r²SCAN+rVV10 run on CuHg2Te3 (Imm2) finished: shear modulus G = 12 GPa, Young's modulus (Y) = 34 GPa